First-principles data

PBEsol+DMFT gives InMoN$_2$ (space group R$\bar{3}$m, No. 166) a largest long-lived d-shell local moment in the paramagnetic state of 0.185 μ_B, a largest instantaneous d-electron local moment of 1.683 μ_B and a mass enhancement m*/m of 1.105.
PBEsol+DMFT gives ScRhSnAl$_4$ (space group P4/mmm, No. 123) (-0.5% biaxial strain in the (100) plane) a largest long-lived d-shell local moment in the paramagnetic state of 0.038 μ_B, a largest instantaneous d-electron local moment of 1.091 μ_B and a mass enhancement m*/m of 1.009.
PBEsol+DMFT gives HfNbS$_3$Te (space group P3m1, No. 156) (+0.75% uniaxial strain along [1-100]) a largest long-lived d-shell local moment in the paramagnetic state of 0.265 μ_B, a largest instantaneous d-electron local moment of 1.694 μ_B and a mass enhancement m*/m of 1.182.
PBEsol+DMFT predicts that NbVI$_6$ (space group P$\bar{3}$1m, No. 162) has a largest long-lived d-shell local moment in the paramagnetic state of 2.853 μ_B and a largest instantaneous d-electron local moment of 3.050 μ_B.
PBEsol+DMFT gives TiVSn2S8 (space group P-3m1) a largest long-lived d-shell local moment in the paramagnetic state of 1.011 μ_B, a largest instantaneous d-electron local moment of 1.934 μ_B and a mass enhancement m*/m of 1.927.
PBEsol+DMFT gives NaAg3TiTe4 (space group P-43m) a largest long-lived d-shell local moment in the paramagnetic state of 0.059 μ_B and a largest instantaneous d-electron local moment of 1.582 μ_B.
PBEsol+DMFT predicts that CrPt$_4$Pd$_3$ (space group I4/mmm, No. 139) has a largest long-lived d-shell local moment in the paramagnetic state of 3.197 μ_B and a largest instantaneous d-electron local moment of 3.507 μ_B.
PBEsol+DMFT gives LiScPdGe (space group P-43m) (-1.5% biaxial strain in the (111) plane) a largest long-lived d-shell local moment in the paramagnetic state of 0.000 μ_B, a largest instantaneous d-electron local moment of 0.782 μ_B and a mass enhancement m*/m of 1.003.
PBEsol+DMFT gives VReSe$_3$Te (space group Pm, No. 6) a largest long-lived d-shell local moment in the paramagnetic state of 0.167 μ_B, a largest instantaneous d-electron local moment of 1.799 μ_B and a mass enhancement m*/m of 1.125.
PBEsol+DMFT gives Rb2PdPtO4 (space group C2) (C2 order) a largest long-lived d-shell local moment in the paramagnetic state of 0.063 μ_B, a largest instantaneous d-electron local moment of 0.872 μ_B and a mass enhancement m*/m of 1.009.
PBEsol+DMFT predicts that Mo$_2$CrS$_2$Se$_4$ (space group P3m1, No. 156) (remark: not the ground state) has a largest long-lived d-shell local moment in the paramagnetic state of 0.695 μ_B, a largest instantaneous d-electron local moment of 2.158 μ_B and a mass enhancement m*/m of 1.709.
PBEsol+DMFT gives LuMn$_2$Al$_5$ (space group I4/mmm, No. 139) a largest long-lived d-shell local moment in the paramagnetic state of 2.633 μ_B and a largest instantaneous d-electron local moment of 3.023 μ_B.
PBEsol+DMFT gives CaCo$_2$Sn$_7$ (space group I4/mmm, No. 139) a largest long-lived d-shell local moment in the paramagnetic state of 0.126 μ_B, a largest instantaneous d-electron local moment of 1.363 μ_B and a mass enhancement m*/m of 1.167.
PBEsol+DMFT predicts that Ti$_3$Ga$_4$ (space group Immm, No. 71) has a largest long-lived d-shell local moment in the paramagnetic state of 0.139 μ_B, a largest instantaneous d-electron local moment of 1.666 μ_B and a mass enhancement m*/m of 1.194.
PBEsol+DMFT predicts that 1T-niobium disulfide (space group P$\bar{3}$m1, No. 164) has a largest long-lived d-shell local moment in the paramagnetic state of 0.156 μ_B, a largest instantaneous d-electron local moment of 1.675 μ_B and a mass enhancement m*/m of 1.114.
PBEsol+DMFT predicts that MnRh$_3$O$_8$ (space group R$\bar{3}$m, No. 166) has a largest long-lived d-shell local moment in the paramagnetic state of 2.966 μ_B and a largest instantaneous d-electron local moment of 3.181 μ_B.
PBEsol+DMFT gives triniobium aluminide (space group P4/mmm, No. 123) (+1.5% shear strain between [110] and [001]) a largest long-lived d-shell local moment in the paramagnetic state of 0.093 μ_B, a largest instantaneous d-electron local moment of 1.752 μ_B and a mass enhancement m*/m of 1.105.
PBEsol+DMFT gives cubic LaTiO3 (space group Pm-3m) a largest long-lived d-shell local moment in the paramagnetic state of 0.207 μ_B, a largest instantaneous d-electron local moment of 1.318 μ_B and a mass enhancement m*/m of 1.344.
PBEsol+DMFT gives Mn2Zr2CSn2 (space group I4/mmm) a largest long-lived d-shell local moment in the paramagnetic state of 2.375 μ_B and a largest instantaneous d-electron local moment of 2.880 μ_B.
PBEsol+DMFT gives Nb$_3$Co$_8$Pt (space group P3m1, No. 156) (at 12 GPa) a largest long-lived d-shell local moment in the paramagnetic state of 0.425 μ_B, a largest instantaneous d-electron local moment of 1.746 μ_B and a mass enhancement m*/m of 1.538.
PBEsol+DMFT predicts that NiRuBi2O6 (space group P4/mmm, #123) has a largest long-lived d-shell local moment in the paramagnetic state of 1.754 μ_B and a largest instantaneous d-electron local moment of 1.991 μ_B.
PBEsol+DMFT gives molybdenum disulfide (space group C2/m, No. 12) a largest long-lived d-shell local moment in the paramagnetic state of 0.040 μ_B, a largest instantaneous d-electron local moment of 1.720 μ_B and a mass enhancement m*/m of 1.046.
PBEsol+DMFT gives TiWMn (space group I4mm, No. 107) a largest long-lived d-shell local moment in the paramagnetic state of 0.090 μ_B, a largest instantaneous d-electron local moment of 1.849 μ_B and a mass enhancement m*/m of 1.157.
PBEsol+DMFT predicts that cobalt pernitride (space group Pnnm, No. 58) has a largest long-lived d-shell local moment in the paramagnetic state of 0.268 μ_B, a largest instantaneous d-electron local moment of 1.390 μ_B and a mass enhancement m*/m of 1.470.
PBEsol+DMFT gives TiCoCu (space group I4mm, No. 107) (+0.8% biaxial strain in the (001) plane) a largest long-lived d-shell local moment in the paramagnetic state of 0.377 μ_B, a largest instantaneous d-electron local moment of 1.619 μ_B and a mass enhancement m*/m of 1.490.
PBEsol+DMFT gives VSn$_2$S$_2$Se$_4$ (space group C2/m, No. 12) a largest long-lived d-shell local moment in the paramagnetic state of 1.291 μ_B, a largest instantaneous d-electron local moment of 2.060 μ_B and a mass enhancement m*/m of 2.165.
PBEsol+DMFT predicts that TiReFe4 (space group F-43m) has a largest long-lived d-shell local moment in the paramagnetic state of 0.992 μ_B, a largest instantaneous d-electron local moment of 2.052 μ_B and a mass enhancement m*/m of 2.147.
PBEsol+DMFT gives Ba3CaRu2Se9 (space group P-3m1) a largest long-lived d-shell local moment in the paramagnetic state of 0.228 μ_B, a largest instantaneous d-electron local moment of 1.482 μ_B and a mass enhancement m*/m of 1.077.
PBEsol+DMFT predicts that InMgTiCl$_6$ (space group P312, No. 149) (on the lattice of InCdTiCl6) has a largest long-lived d-shell local moment in the paramagnetic state of 0.999 μ_B and a largest instantaneous d-electron local moment of 1.386 μ_B.
PBEsol+DMFT predicts that FeCo3Pt (space group P21/m) has a largest long-lived d-shell local moment in the paramagnetic state of 2.137 μ_B and a largest instantaneous d-electron local moment of 2.555 μ_B.
PBEsol+DMFT predicts that CuAl2-type iron distannide (-0.8% biaxial strain in the (001) plane) has a largest long-lived d-shell local moment in the paramagnetic state of 1.119 μ_B, a largest instantaneous d-electron local moment of 1.973 μ_B and a mass enhancement m*/m of 2.918.
PBEsol+DMFT gives BaCuMnTe$_3$ (space group P2$_1$/m, No. 11) a largest long-lived d-shell local moment in the paramagnetic state of 3.873 μ_B and a largest instantaneous d-electron local moment of 3.984 μ_B.